First-principles data

Task: estimate the r2SCAN result for a Ga atom (bonded to 5 O; 3.19 Å from the defect) at interstitial H (charge -1; as H on metal; nearest metals Ga at 1.5 Å, Zn at 2.3 Å, Ga at 3.1 Å, Ga at 3.2 Å and Ga at 3.2 Å) in amorphous In-Ga-Zn oxide (In:Ga:Zn = 1:2:1) (remark: such values missed their lab check; a learned potential made the glass; usually not the lowest form at this charge; the sign means little, as η is near 1).
Answer: ⁷¹Ga quadrupolar coupling constant C_Q -9.8 MHz and asymmetry parameter η of the electric field gradient tensor 0.91

Task: estimate the r2SCAN result for a Ga atom (bonded to 4 O; 3.65 Å from the defect) at interstitial H (charge +1; as a hydroxyl; nearest metals Ga at 2.4 Å, Zn at 2.7 Å, In at 2.7 Å, Ga at 2.8 Å and In at 3.2 Å) in amorphous InGaZnO_x (In/Ga/Zn molar ratio 3/2/1) (remark: such values missed their lab check; a learned potential made the glass).
Answer: ⁷¹Ga quadrupolar coupling constant C_Q 12.8 MHz and asymmetry parameter η of the electric field gradient tensor 0.64